Computed values

compound  space group  functional  bulk elastic modulus [GPa]
PdPt2Sb2  R-3m  MACE-MPA-0 (machine-learned potential)  114
Be6NiO8  Fm-3m  DFT-HSE06  230
Ag2Au4Pd5  P-1, No. 2  EAM (force field)  165
Ga5IrTi  P4/mmm, No. 123  DFT-PBEsol  123
Zn4AuHf  P6/mmm, No. 191  DFT-PBEsol  125
ZnPt7Si2  I4/mmm, No. 139  MACE-MPA-0 (machine-learned potential)  192
TaCu2LiS4  P-42m, No. 111  DFT-r2SCAN  25
Ag2AuPt  Pmm2, No. 25  MACE-MPA-0 (machine-learned potential)  125